Computed values

According to r2SCAN, an O vacancy holding one H (charge 0; with one electron trapped on metals) in amorphous In-Ga-Zn oxide (In:Ga:Zn = 2:3:1) (remark: not checked against measurements; a learned potential made the glass; such forms are almost never the stable ones; some sites may ionize in a larger cell; some sites aren't minima in HSE06; some sites have a separate and much higher structure than the next lower charge's) has a standard deviation σ of the entire electron paramagnetic resonance spectrum due to indium, gallium and hydrogen hyperfine splittings, mean of 22 sites of 239.7 mT, a minimum standard deviation of the full EPR spectrum due to In, Ga and H hyperfine coupling among 22 sites of 66.3 mT, a greatest overall electron spin resonance rms line width due to In, Ga and H hyperfine structure among 22 sites of 787.2 mT and a 1σ variation in the total rms hyperfine broadening of the ESR spectrum by In, Ga and H nuclei over 22 sites of 190.0 mT.

At the HSE06 on r2SCAN geometries level, an O vacancy holding one H (charge 0; as H on metal; the missing O was bonded to 1 Ga and 2 Zn; nearest metals Zn at 1.7 Å, Ga at 1.8 Å, Zn at 2.1 Å, Zn at 3.1 Å and Zn at 3.2 Å) in non-crystalline In–Ga–Zn oxide with [In]:[Ga]:[Zn] = 1:1:4 (remark: not checked against measurements; a learned potential made the glass; it may ionize in a larger cell; this form is never the stable one in HSE06) shows a standard deviation of the complete electron paramagnetic resonance line shape from hyperfine coupling to indium, gallium and hydrogen nuclei of 113.9 mT, an rms EPR linewidth ΔB_rms (whole pattern, In, Ga and H hyperfine structure, top-contributing nucleus left out) of 14.2 mT and a spin-density participation ratio normalised to a cell of about 160 atoms of 0.031.

According to r2SCAN, an O vacancy (charge +1; the missing O was bonded to 1 Ga and 2 Zn; nearest metals Ga at 1.6 Å, Zn at 1.9 Å, Zn at 2.1 Å, Ga at 2.9 Å and Zn at 3.4 Å) in amorphous ternary oxide containing gallium and zinc in a mole ratio of 1 to 2 (remark: not checked against measurements; a learned potential made the glass; this form is never the stable one in HSE06) has a standard deviation of the complete electron paramagnetic resonance line shape from hyperfine coupling to indium, gallium and hydrogen nuclei of 98.0 mT, an rms EPR linewidth ΔB_rms (whole pattern, In, Ga and H hyperfine structure, top-contributing nucleus left out) of 3.1 mT and a spin-density participation ratio normalised to a cell of about 160 atoms of 0.039.

At the r2SCAN level, an O vacancy (charge +1; the missing O was bonded to 2 Ga and 1 Zn; nearest metals Ga at 1.9 Å, Zn at 2.5 Å, Zn at 2.9 Å, Ga at 3.2 Å and Ga at 3.5 Å) in amorphous ternary oxide containing gallium and zinc in a mole ratio of 2 to 1 (remark: not checked against measurements; a learned potential made the glass; this form is never the stable one in HSE06) shows a standard deviation of the complete electron paramagnetic resonance line shape from hyperfine coupling to indium, gallium and hydrogen nuclei of 111.3 mT, an rms EPR linewidth ΔB_rms (whole pattern, In, Ga and H hyperfine structure, top-contributing nucleus left out) of 10.8 mT and a spin-density participation ratio normalised to a cell of about 170 atoms of 0.027.

At the HSE06 on r2SCAN geometries level, an O vacancy holding one H (charge 0; as H on metal; the missing O was bonded to 1 In, 1 Ga and 1 Zn; nearest metals Zn at 2.3 Å, Ga at 2.4 Å, In at 2.6 Å, Ga at 2.9 Å and Zn at 3.1 Å) in amorphous In-Ga-Zn oxide (In:Ga:Zn = 1:4:1) (remark: not checked against measurements; a learned potential made the glass; this form is never the stable one in HSE06) shows a standard deviation of the complete electron paramagnetic resonance line shape from hyperfine coupling to indium, gallium and hydrogen nuclei of 96.4 mT, an rms EPR linewidth ΔB_rms (whole pattern, In, Ga and H hyperfine structure, top-contributing nucleus left out) of 6.4 mT and a spin-density participation ratio normalised to a cell of about 170 atoms of 0.035.

At the r2SCAN level, an O vacancy with one H 3.2 Å away (charge 0; as H on metal; the missing O was bonded to 3 In and 1 Ga; the metals nearest to the vacant site are In at 1.9 Å, Zn at 2.1 Å, In at 2.3 Å, Ga at 3.0 Å and Ga at 3.5 Å) in a-InGaZnO4 (low density, 5.53 g/cc) (remark: not checked against measurements; a learned potential made the glass; this form is never the stable one in HSE06) shows a standard deviation of the complete electron paramagnetic resonance line shape from hyperfine coupling to indium, gallium and hydrogen nuclei of 396.4 mT, an rms EPR linewidth ΔB_rms (whole pattern, In, Ga and H hyperfine structure, top-contributing nucleus left out) of 63.0 mT and a spin-density participation ratio normalised to a cell of about 170 atoms of 0.051.

According to LAK on r2SCAN geometries, an O vacancy holding one H (charge 0; as H on metal; the missing O was bonded to 3 In and 1 Ga; nearest metals Ga at 1.7 Å, In at 2.2 Å, In at 2.7 Å, In at 2.8 Å and Ga at 3.5 Å) in amorphous ternary oxide containing indium and gallium in a mole ratio of 1 to 1 (remark: not checked against measurements; a learned potential made the glass; this form is never the stable one in HSE06) has a standard deviation of the complete electron paramagnetic resonance line shape from hyperfine coupling to indium, gallium and hydrogen nuclei of 114.1 mT, an rms EPR linewidth ΔB_rms (whole pattern, In, Ga and H hyperfine structure, top-contributing nucleus left out) of 65.2 mT and a spin-density participation ratio normalised to a cell of about 180 atoms of 0.034.